Computed values

crystal, space group, system, theory, remark, result
"single Ru adatom on hydroxylated α-Al2O3(0001), with 15.3 bridging OH per nm²", -, unreacted with the surface, r²SCAN+rVV10, this method missed its lab check; rests on an intact structure that is metastable against reacting with the surface, "atomic binding energy to the surface, referenced to the atom in vacuum (positive if bound) 1.01 eV"
fluorine-on-oxygen substitutional defect in amorphous indium-gallium-zinc oxide (In:Ga:Zn molar ratio of 2:3:1), -, "at an O site originally bonded to Ga at 1.87 Å, In at 2.12 Å, In at 2.14 Å", DD-PBE0, a learned potential made the glass; not checked against measurements; one site in one model; includes a lasting rearrangement of the glass, transition level (+1/-1) below Ec 0.14 eV
a-InGaZnO4, -, "O atom (bonded to 2 In, 1 Ga and 1 Zn; 3.91 Å from the defect) at an O vacancy (charge +2; the missing O was bonded to 1 In and 2 Ga; nearest metals Ga at 1.9 Å, Ga at 2.2 Å, In at 2.3 Å, Zn at 2.8 Å and Zn at 2.9 Å)", r2SCAN meta-GGA, "not checked against measurements; a learned potential made the glass; without the cell's charged background, about 0.2 eV higher per unit of positive charge; with the core hole its sign may differ", O 1s BE shift (initial state only) vs. mean O BE of the defect-free film 0.03 eV; initial-state ΔBE(O 1s) vs. the same atom without the defect 0.02 eV
amorphous SiO2 with 4.1 OH/nm², -, "reaction O-H* + Hf(OtBu)4 → O-Hf(OtBu)3* + tBuOH (Hf(OtBu)4 = tetrakis(tert-butoxo)hafnium) at a full inhibitor layer of (dimethylamino)trimethylsilane (bound by SiMe3(NMe2) + H* → SiC3H9* + C2H7N; 2.8 per nm²), 1.45 nm² cell", r²SCAN+rVV10, "not checked against measurements; from a constrained structure, not a true saddle; one patch of a glass that a learned potential made; the slab has a lower form", ETS relative to the separated reactants 1.28 eV; activation barrier relative to the adsorbed state 2.09 eV
LaPt, Cmcm, "r2SCAN structure, axes a < c < b", HSE06 + Boltzmann transport with a constant mean free path, the same calculation in r2SCAN missed its lab check, low-field Hall coefficient R0 for H ∥ a at T = 295 K -1.20 ×10⁻¹⁰ m³/C; initial slope dρ_H/dB of the ordinary Hall resistivity for B ∥ b at 295 K (negative if electron-like) -0.273 ×10⁻¹⁰ m³/C; ordinary weak-field Hall coefficient at 295 K with the field along the c axis (negative for electron-like carriers) -0.233 ×10⁻¹⁰ m³/C; orientationally averaged weak-field ordinary Hall coefficient at 295 K -0.569 ×10⁻¹⁰ m³/C
gas-phase dissociative ionization e⁻ + AlH3(NCMe) → AlH3 + MeCN⁺ + 2 e⁻, -, NCMe: acetonitrile, ωB97M-V//ωB97X-D3(BJ), not checked against measurements, thermochemical threshold Eth(0 K) 12.72 eV
non-crystalline In–Ga–Zn oxide with [In]:[Ga]:[Zn] = 3:1:2, -, "O atom (bonded to 2 In and 2 Zn; 3.26 Å from the defect) at an O vacancy (charge 0; the missing O was bonded to 1 In, 1 Ga and 2 Zn; nearest metals Ga at 1.8 Å, Zn at 1.9 Å, Zn at 2.4 Å, In at 2.5 Å and In at 3.4 Å)", HSE06 on r²SCAN geometries, "such values missed their lab check; a learned potential made the glass; the sign means little, as η is near 1", ¹⁷O NMR quadrupolar coupling parameter C_Q 1.23 MHz
H-atom loss on electron ionization of gaseous SeH(NCO) (products: Se(NCO)⁺ + H + 2 e⁻), -, -, B2GP-PLYP-D3(BJ)//ωB97X-D3(BJ), not checked against measurements, thermochemical threshold Eth(0 K) 11.90 eV
Pd_3/ML-MoS2 (ML = monolayer), -, unreacted with the surface, rev-vdW-DF2, the same calculation in r2SCAN+rVV10 missed its lab check, energy of the heaped or upright form less the flat-lying form 1.30 eV
PtCl2(CO)2 + N2H4 → Pt(NH2NH)Cl(CO)2 + HCl (gas-phase protonolysis), -, -, ωB97X-D3(BJ), -, ΔS_rxn at 298 K and 1 bar -14.7 J/(mol K); zero-point energy difference (products minus reactants) -11.4 kJ mol⁻¹
isolated system of one neutral beryllium atom and one neutral rhenium atom, -, "lowest electronic state found, positive if the Re end is positive", scalar-relativistic r²SCAN, -, electric dipole moment at an internuclear distance of 1.6 Å 0.40 D; electric dipole moment at an internuclear distance of 1.8 Å 0.11 D; electric dipole moment at an internuclear distance of 2 Å 1.62 D
Ge(111) surface covered with adsorbed hydrogen, -, "reaction Ge2H6(g) + H* → GeH3* + GeH4(g) (exchange with a surface group; the molecule's Ge atom gives one of its own H atoms to the leaving group, and takes the surface's) at a surface Ge atom, 1.25 nm² cell", ωB97M-V//r²SCAN+rVV10, not checked against measurements, "E_ads of the unreacted molecule (negative = bound) -0.28 eV; ΔE_rxn from the separated reactants to the separated products -0.32 eV; energy of the adsorbed products relative to the separated reactants, before desorption -0.49 eV; desorption energy of the gaseous product 0.17 eV"
isolated system of one neutral nickel atom and one neutral technetium atom, -, "lowest electronic state found, positive if the Tc end is positive", scalar-relativistic r²SCAN, -, electric dipole moment at an internuclear distance of 0.3 Å 0.05 D; electric dipole moment at an internuclear distance of 0.35 Å 0.62 D; electric dipole moment at an internuclear distance of 0.4 Å 1.35 D; electric dipole moment at an internuclear distance of 0.45 Å 1.45 D; electric dipole moment at an internuclear distance of 0.5 Å 2.01 D; electric dipole moment at an internuclear distance of 0.6 Å 2.73 D
"vacancy-compensated Ca-doped HfO2 in the antipolar Pbca structure, 3.12% Ca on cation sites, 1.56% V_O on O sites", -, "clamped to the polar phase's (001) plane at -1% biaxial strain, in its own lowest orientation, one quasi-random Hf31CaO63 cell", HSE06 on r²SCAN+rVV10 geometries, not checked against measurements, computed electronic band gap (counting any defect levels) 5.43 eV
Sc in place of one Ni atom 2.1 Å below the Al/Ni-terminated NiAl(110) surface, -, -, BEEF-vdW on rescaled rev-vdW-DF2 geometries, the same calculation in rev-vdW-DF2 missed its lab check on pure metals, substitution energy of Sc for Ni relative to solid Sc and ferromagnetic bulk Ni 1.46 eV; E_segr from a like site at 4.2 Å depth to this site (negative if exothermic) -0.40 eV
amorphous In-Ga-Zn oxide (In:Ga:Zn = 3:2:1), -, "H atom (neighbours Zn at 1.77 Å (which has 5 O), In at 2.19 Å (4 O); nearest O at 2.54 and 2.70 Å) at an O vacancy holding one H (charge 0; as H on metal; the missing O was bonded to 1 In, 2 Ga and 1 Zn; nearest metals In at 1.8 Å, Ga at 2.0 Å, Zn at 2.2 Å, Ga at 2.5 Å and Ga at 3.5 Å)", LAK on r²SCAN geometries, a learned potential made the glass; it may ionize in a larger cell; this form is never the stable one in HSE06, s-orbital spin population in the atom's PAW sphere 0.072 electrons
the reaction C2H2* → 2 CH* on Si-terminated PtSi(011) (axes b < a < c), -, -, rev-vdW-DF2, the surface itself rearranges, "TS bond distance of the cleaving C–C bond 2.00 Å; imaginary frequency of the transition state (magnitude, rigid slab) 316 cm^-1; total net Bader charge of the adsorbed species in the TS geometry -1.89 e; zero-point energy correction to the forward activation energy -0.08 eV"
the reaction MoF6(g) + 3 H2O(g) → Mo(s) + 3/2 O2(g) + 6 HF(g), -, -, ωB97M(2) with measured sublimation enthalpies, the same calculation in ωB97M-V missed its lab check, heat of reaction at 298 K (ΔH) 7.16 eV
Si(100)-(2×1):F with one F on each dimer atom, -, "etch step (*Si)GeF3 + F(g) → *Si• + GeF4(g) (F• breaking the last Ge-Si back bond, from the Ge side; once the site has reacted with 2 F2; Ge in place of the reacting Si atom), 1.18 nm² cell", r²SCAN+rVV10, this method missed its lab check on barriers; its electronic state is in doubt; no saddle was found; semilocal DFT tends to lower or remove radicals' barriers, "maximum energy climb along the path through desorption, from any state to a later one 0.60 eV"
regular O site near the interface between amorphous InGaZnO4 and amorphous SiO2 on top of it, -, "1.6 Å into the amorphous SiO2 from interface 1, total charge +1, reaction: O-H → H on another O, sought towards the channel's middle", HSE06 hybrid DFT, one path at one site in one model; not checked against measurements, activation barrier in the forward direction 0.17 eV; reverse barrier 0.53 eV; ΔE = E_final − E_initial -0.37 eV
gaseous IrCl2(NH2)⁺, -, "doublet, cation of: amidodichloroiridium", ωB97X-D3(BJ), -, distance between the central Ir atom and a coordinating Cl atom 2.123 Å; Ir–N separation 1.787 Å; Cl–Ir–Cl angle 132 degrees; ∠Cl–Ir–N 114 degrees
amorphous HfO2 with 6.7 OH/nm² after adsorption of 3.3 HF/nm², -, "removal of one surface atom as H2O(g), 1.20 nm² cell", r²SCAN+rVV10, "not checked against measurements; a rebuilt layer, which a real surface needn't reach; an upper bound; one patch of a glass that a learned potential made", "E_rem, lowest value among the sites found, any ligands sourced from the surface 0.95 eV"
the gas-phase dissociative ionization e⁻ + HfH2Cl2 → HfH2Cl + Cl⁺ + 2 e⁻, -, -, PBE0-D3(BJ)//ωB97X-D3(BJ), not checked against measurements, thermochemical threshold Eth(0 K) 18.44 eV
amorphous WO3 with 4.1 OH per nm² (a model of tungsten's native oxide), -, "reaction Ru(tmm)(CO)3 → C7H5O3Ru* + H* (by C-H scission; Ru(tmm)(CO)3 = tricarbonyl(trimethylenemethane)ruthenium), 1.46 nm² cell, gas at 10 Pa", transition-state theory on r²SCAN+rVV10, this method missed its lab check on sticking probabilities; one patch of a glass that a learned potential made; with estimated vibrations, "log₁₀ of the Arrhenius prefactor for the surface reaction starting from the adsorbed state, in s⁻¹, at 250 °C 12.6; log10 k_fwd (k_fwd in s⁻¹, adsorbed reactant) at 250 °C -5.2"
aqueous species Zn(C7H6N2)(OH)(H2O)2⁺, -, "tetrahedral, singlet, ligand bound by 1 ring N, protonated at ring N; ligand, in any protonation state: benzimidazole", B3LYP-D4/C-PCM with 12 explicit outer waters, -, mean length of the bonds between Zn and the ligand's endocyclic N 2.000 Å; average Zn–OH bond length 1.938 Å; mean zinc–oxygen distance for inner-sphere water ligands 2.024 Å; number of solute–outer water hydrogen bonds with the solute as donor 5; number of H-bonds accepted by the solute from the outer waters 3
wurtzite-structure GaN with 4.17% of its cation sites occupied by B, -, "stress-free, one quasi-random Ga46B2N48 cell", DFT (PBEsol), not checked against measurements, c-axis longitudinal speed of sound under open-circuit conditions 8.08 km/s
H_i point defect near the interface of a-HfO2 on a-Al2O3, -, "4.6 Å into the amorphous Al2O3 from interface 2, bonded to 1 O at charge +1, bonded to 2 Al at charge -1, Fermi level at the VBM of amorphous HfO2, against H2 molecules", HISS, one site in one model; not checked against measurements, defect formation energy in charge state +1 -3.38 eV; defect formation energy in charge state 0 2.56 eV; defect formation energy in charge state -1 5.31 eV
monoclinic (P21/c) ZrO2 with Y on 3.12% and Sc on 3.12% of cation sites and compensating vacancies on 1.56% of O sites, -, "stress-free, one quasi-random Zr30YScO63 cell", r2SCAN meta-GGA, -, "direction-averaged clamped-strain static permittivity 19.8; smallest principal static relative permittivity, strain-clamped 16.6; intermediate principal static dielectric constant at constant strain 20.7; highest principal static k value at fixed strain 22.2"
an extra Mo atom in amorphous Ta75Si25, -, "relaxed from the largest voids, mean over sites", r2SCAN meta-GGA, a learned potential made the glass, Bader charge of Mo at its equilibrium site -0.51 e; Bader volume of Mo at its equilibrium site 17.0 Å^3; magnetic moment of Mo at its equilibrium site 0.0 μB; relaxed NN distance around Mo 2.45 Å
tetragonal (P42/nmc) Hf0.5Zr0.5O2 with Y on 6.25% of the cation sites and compensating vacancies on 1.56% of the O sites, -, "clamped to the polar phase's (001) plane at +2% biaxial strain, in its own lowest orientation, one quasi-random Hf15Zr15Y2O63 cell", r²SCAN+rVV10, "the tetragonal cell is distorted, and is tetragonal only on average", effective CN of O 3.3; mean bond length around O 2.130 Å
H adatom on Pt(111), -, "2.1 H atoms/nm², most stable site", RPBE on rescaled rev-vdW-DF2 geometries, the same calculation in rev-vdW-DF2 missed its lab check on pure metals, reaction energy for 1/2 H2(g) → H(ads) (negative means exothermic) -0.36 eV
isolated system of one neutral vanadium atom and one neutral tungsten atom, -, "lowest electronic state found, classical scattering by the repulsive part of the potential, by centre-of-mass energy", scalar-relativistic r²SCAN, not checked against measurements, diffusion cross section at 100 eV 3.82 Å²; diffusion cross section at 300 eV 2.55 Å²; diffusion cross section at 1000 eV 1.49 Å²; diffusion cross section at 3000 eV 0.811 Å²